First-principles data

compound; space group; system; theory; result
Ga₂AlP₂As; P3m1; under biaxial strain of +2.4% in the (0001) plane; GFN1-xTB (tight binding); "energy relative to the unstrained cell 10.71 meV/atom; mean in-plane stress, positive in tension 3.126 GPa"
Rh2O3(II)-type Ga₂O₃; -; +2% [001] uniaxial strain; MACE-MPA-0 (machine-learned potential); "energy relative to the unstrained cell 2.850 meV/atom; uniaxial stress, positive in tension 4.576 GPa"
wurtzite ZnS; P63mc; -3% uniaxial strain along [1-100]; r²SCAN; "energy relative to the unstrained cell 5.340 meV/atom; uniaxial stress, positive in tension -2.859 GPa"
CaGaH₅; P2₁; under biaxial strain of +1% in the (001) plane; LDA; "energy relative to the unstrained cell 0.395 meV/atom; mean in-plane stress, positive in tension 0.971 GPa"